Calculated properties

Calculations on interstitial sodium at the interface of germanium grown on (111)-oriented silicon (at a coverage of 1.95 × 10¹⁴ atoms cm⁻²) with HSE06 yield a segregation energy (from the interior of Si) of -0.20 eV, a segregation energy (from the interior of Ge) of -0.06 eV and a partition energy (inside Ge less inside Si) of -0.14 eV.

With r2SCAN, we obtain for Sb in place of Ge at the interface of GeO2 on Ge(111) (1.79×10¹⁴ per cm²) (remark: another sort of site lies lower; an idealized interface; this method failed its lab check) a segregation energy (from the interior of Ge) of -0.10 eV.

With r2SCAN, we obtain for Cu as an interstitial at the interface of Ge on Si(110) (1.59×10¹⁴ per cm²) (remark: another sort of site lies lower) a segregation energy (from the interior of Si) of 0.03 eV, a segregation energy (from the interior of Ge) of -0.45 eV and a partition energy (inside Ge less inside Si) of 0.48 eV.

With r2SCAN, we obtain for NiSi2(001)/Si(001) junction with La replacing Ni at the interface (at a coverage of 0.84 × 10¹⁴ atoms cm⁻²) (remark: another sort of site lies lower; an idealized interface; this method failed its lab check) a segregation energy (from the interior of NiSi2) of -5.49 eV.

Calculations on the Al0.25Ga0.75As/GaAs(001) heterojunction with an interfacial H interstitial (at a coverage of 1.56 × 10¹⁴ atoms cm⁻²) with HSE06 yield a segregation energy (from the interior of GaAs) of -0.05 eV, a segregation energy (from the interior of Al0.25Ga0.75As) of 0.00 eV and a partition energy (inside Al0.25Ga0.75As less inside GaAs) of -0.05 eV.

With r2SCAN, we obtain for interfacial bismuth impurity on silicon lattice sites, NiSi(212) on Si(001) (at a coverage of 1.69 × 10¹⁴ atoms cm⁻²) (remark: the contact is strongly strained; the reference site may not be converged; a lone dopant may differ; an idealized interface; this method failed its lab check) a segregation energy (from the interior of Si) of -1.04 eV, a segregation energy (from the interior of NiSi) of -1.83 eV and a partition energy (inside NiSi less inside Si) of 0.80 eV.

Calculations on Si→B substitution at the NiSi(001)/Si(001) junction interface (at a coverage of 1.12 × 10¹⁴ atoms cm⁻²) with r2SCAN (remark: another sort of site lies lower; the contact is strongly strained; an idealized interface; this method failed its lab check) yield a segregation energy (from the interior of Si) of -0.75 eV, a segregation energy (from the interior of NiSi) of -1.38 eV and a partition energy (inside NiSi less inside Si) of 0.63 eV.

Calculations on Ga in place of Si at the interface of SiO2 on Si(001), model with a dimer (0.42×10¹⁴ per cm²) with r2SCAN (remark: a nearly equal site gives another shift; an idealized interface; this method failed its lab check) yield a segregation energy (from the interior of Si) of -0.06 eV.

Calculations on substitutional Sb on the Si site at the C49-TiSi2(131)/Si(111) interface (at a coverage of 1.3 × 10¹⁴ atoms cm⁻²) with HSE06 (remark: the reference site may not be converged; an idealized interface; the same calculation in r2SCAN failed its lab check) yield a segregation energy (from the interior of Si) of -1.25 eV, a segregation energy (from the interior of C49-TiSi2) of -1.76 eV and a partition energy (inside C49-TiSi2 less inside Si) of 0.51 eV.

With r2SCAN, we obtain for O_N at the Pt(311)/GaN(10-10) interface (at a coverage of 2.02 × 10¹⁴ atoms cm⁻²) (remark: the reference site may not be converged; a lone dopant may differ; an idealized interface; this method failed its lab check on Si and Ge) a segregation energy (from the interior of GaN) of -1.72 eV.

With HSE06, we obtain for C in place of As at the interface of In0.5Al0.5As on In0.5Ga0.5As(001) (1.44×10¹⁴ per cm²) a segregation energy (from the interior of In0.5Ga0.5As) of -0.20 eV, a segregation energy (from the interior of In0.5Al0.5As) of -0.05 eV and a partition energy (inside In0.5Al0.5As less inside In0.5Ga0.5As) of -0.15 eV.

With r2SCAN, we obtain for Be in place of Al or Ga at the interface of AlAs on GaAs(001) (0.78×10¹⁴ per cm²) a segregation energy (from the interior of GaAs) of 0.05 eV and a segregation energy (from the interior of AlAs) of -0.32 eV.